Crystal & Space group & Method & Atomic volume [Å³/atom] \\
\hline
TiF4 & I4/mmm & r²SCAN+rVV10 & 12 \\
ZnGa₂SnAs₄ & I4̄2m & DFT-r2SCAN & 24 \\
PaUO₄Cl₂ & P2₁/m & r²SCAN+rVV10 & 19 \\
KMgP & P4/nmm & DFT-HSE06 & 25 \\
Lu₃Pt₅Al & P6̄2m & DFT-PBE & 19 \\
Ba3Mn4Ni2P6 & I4/mmm & DFT-r2SCAN & 20 \\
KMo₂F₇ & Fm3̄m & DFT-HSE06 & 14 \\
ErRh₂Si & R3̄m & DFT-PBE & 17 \\
RbPtP & P6̄m2 & r²SCAN+rVV10 & 25 \\
B3O4F & Pc & r²SCAN+rVV10 & 10 \\
K₂(AsF₆)F & Cmcm & DFT-r2SCAN & 17 \\
Bi₂TcO₅ & C2/m & DFT-r2SCAN & 15 \\
Y₆Pd₂Al & Immm & DFT-PBE & 26 \\
CsAgF5 & P21 & DFT-r2SCAN & 18 \\
MgTiPt₂As₂ & R3m & DFT-r2SCAN & 18 \\
Cs2NaLuCl6 double perovskite & Fm-3m & DFT-PBE & 32 \\